Simulation summary

compound, space group, case, method, remark, Sn–O nearest-neighbour bond length for charge +2 [angstrom], "Sn displacement from the ideal lattice site, charge state +2 [angstrom]"
rutile GeO2, P42/mnm, Sn on Ge's site, DD-RSH-CAM, this charge state isn't settled, 1.90, 0.33